DFT results

r²SCAN gives a Ta atom (bonded to 1 O at 2.07 Å, 5 N at 2.16 to 2.33 Å and 1 Ta at 2.84 Å; bonded to the added O; 1.7 Å into the electrode from the electrode's outer plane) at interstitial O (3.2 Å into the electrode from the electrode's outer plane) in a stack of TaN(001)–amorphous HfO2–TaN(001) junction with O added at an areal density of 4.8 nm⁻² (remark: one small model of the interface; the stack has a lower, rebuilt form; includes a wider rearrangement of the stack) a Bader charge of Ta (ground state) of 1.90 e. r2SCAN on r2SCAN+rVV10 geometries gives a Ta atom (in C6H18N3Ta; bonded to 3 N, and to 3 O of the surface) of the adsorbed product of the step O-H* + O-Ta(NMe2)4* → (O)2Ta(NMe2)3* + HNMe2 (earlier: Ta(NMe2)5 binds at O-H and loses NMe2 as HNMe2) on hydroxylated h-La2O3(0001) with 10.0 OH nm⁻² (0.83 nm⁻² coverage) (remark: one of several forms of this termination; the surface is metastable, as it has a lower form; the product may have lower forms) a Bader charge of Ta (ground state) of 2.74 e.